Computed values

Q: What does r2SCAN give for Sr2N2Se in I41/amd?
A: The maximum altermagnetic spin splitting is 0.24 eV, the average AM spin splitting is 0.056 eV and the energy by which the lowest altermagnetic ordering is favored over its best non-AM competitor is 46.9 meV per magnetic atom.

Q: What does r2SCAN+U give for InVO3 in Pnma?
A: The maximum altermagnetic spin splitting is 0.04 eV, the average AM spin splitting is 0.007 eV and the energy by which the lowest altermagnetic ordering is favored over its best non-AM competitor is 0.4 meV per magnetic atom.

Task: estimate the r2SCAN result for 6H-BaTcO3 in P63/mmc.
Answer: maximum altermagnetic spin splitting 0.14 eV, average AM spin splitting 0.017 eV and energy by which the lowest altermagnetic ordering is favored over its best non-AM competitor 51.3 meV per magnetic atom

Task: estimate the r2SCAN+U result for CoO in P63/mmc.
Answer: maximum altermagnetic spin splitting 0.47 eV, average AM spin splitting 0.086 eV and energy by which the lowest altermagnetic ordering is favored over its best non-AM competitor 38.8 meV per magnetic atom

Task: estimate the r2SCAN+U result for Ni5HfO4(BO3)2 in Pnma.
Answer: maximum altermagnetic spin splitting 0.06 eV, average AM spin splitting 0.006 eV and energy by which the lowest altermagnetic ordering is favored over its best non-AM competitor 1.1 meV per magnetic atom

Q: What does r2SCAN+U give for LiV8O12 in Cc?
A: The maximum altermagnetic spin splitting is 0.13 eV, the average AM spin splitting is 0.023 eV and the energy by which the lowest altermagnetic ordering is favored over its best non-AM competitor is 2.1 meV per magnetic atom.

Q: What does r2SCAN+U give for alpha-Fe2O3 in R-3c?
A: The maximum altermagnetic spin splitting is 0.47 eV, the average AM spin splitting is 0.081 eV and the energy by which the lowest altermagnetic ordering is favored over its best non-AM competitor is 69.9 meV per magnetic atom.

Q: What does r2SCAN+U give for LiFe2F6 in P42nm?
A: The maximum altermagnetic spin splitting is 0.02 eV, the average AM spin splitting is 0.007 eV and the energy by which the lowest altermagnetic ordering is favored over its best non-AM competitor is 2.6 meV per magnetic atom.

Task: estimate the r2SCAN+U+rVV10 result for Cu2As2O7 in Fdd2.
Answer: maximum altermagnetic spin splitting 0.11 eV, average AM spin splitting 0.018 eV and energy by which the lowest altermagnetic ordering is favored over its best non-AM competitor 0.0 meV per magnetic atom

Task: estimate the r2SCAN+U result for AgFe4F14 in Pnnm.
Answer: maximum altermagnetic spin splitting 0.29 eV, average AM spin splitting 0.107 eV and energy by which the lowest altermagnetic ordering is favored over its best non-AM competitor 7.9 meV per magnetic atom